Simulation summary

According to PBEsol, gallium antimonate in #14 (remark: doubtful) has an average high-frequency dielectric constant of 4.632 and a directionally averaged long-wavelength refractive index of 2.152.
According to PBEsol, Fr2K2OBr2 in #139 (at the lattice parameters of Fr2K2OI2) (remark: doubtful) has an average high-frequency dielectric constant of 2.985 and a directionally averaged long-wavelength refractive index of 1.728.
According to r2SCAN+D3(BJ)-ATM, HfTi2SiC4 in P3m1 (-0.8% biaxial strain in the (0001) plane) (remark: doubtful) has an average high-frequency dielectric constant of 14.35 and a directionally averaged long-wavelength refractive index of 3.789.
At the PBEsol level, ZnCdTi4O10 in #38 shows an average high-frequency dielectric constant of 4.171 and a directionally averaged long-wavelength refractive index of 2.042.
According to PBEsol, YInSe2 in #166 (remark: doubtful) has an average high-frequency dielectric constant of 10.11 and a directionally averaged long-wavelength refractive index of 3.180.
At the PBEsol level, RbNaCdO2 in #12 (remark: doubtful) shows an average high-frequency dielectric constant of 4.080 and a directionally averaged long-wavelength refractive index of 2.020.
According to PBEsol, InGaAlP3 in #36 (remark: doubtful) has an average high-frequency dielectric constant of 9.840, a direction-averaged lattice contribution to the thermal conductivity at 300 K of 28.29 W/m·K, an isotropic average of the lattice thermal conductivity tensor at 300 K in the absence of isotopic disorder of 28.50 W/m·K and a directionally averaged long-wavelength refractive index of 3.137.
According to r2SCAN, BaCaScNbO6 in F-43m has an average high-frequency dielectric constant of 4.640, a directionally averaged long-wavelength refractive index of 2.154 and a birefringence (ne − no) of 0.000.
At the LDA level, LiIrS2 in R-3m (remark: doubtful) shows an average high-frequency dielectric constant of 11.59 and a directionally averaged long-wavelength refractive index of 3.405.
According to r2SCAN, monoclinic CaSi2O5 has an average high-frequency dielectric constant of 3.095 and a directionally averaged long-wavelength refractive index of 1.759.
At the LDA level, LiLa2AuO2Se2 in #115 (remark: doubtful) shows an average high-frequency dielectric constant of 7.988 and a directionally averaged long-wavelength refractive index of 2.826.
According to PBEsol, LiHTe in #11 (remark: doubtful) has an average high-frequency dielectric constant of 6.425 and a directionally averaged long-wavelength refractive index of 2.535.
At the PBEsol level, InBN2 in P-4m2 (remark: doubtful) shows an average high-frequency dielectric constant of 8.185 and a directionally averaged long-wavelength refractive index of 2.861.
According to r2SCAN, Sr3MgO4 in #65 has an average high-frequency dielectric constant of 3.553 and a directionally averaged long-wavelength refractive index of 1.885.
According to r2SCAN+D3(BJ), zirconium dioxide in #12 has an average high-frequency dielectric constant of 4.009 and a directionally averaged long-wavelength refractive index of 2.002. In the lab, ZrO2 (phase not stated) shows a refractive index of 2.19 (average index). In the lab, ZrO2 (tetragonal, P42/nmc) shows an electronic permittivity of 4.9 (orientation average).
According to PBEsol, ZnGa2STe3 in #1 (remark: doubtful) has an average high-frequency dielectric constant of 9.993 and a directionally averaged long-wavelength refractive index of 3.161.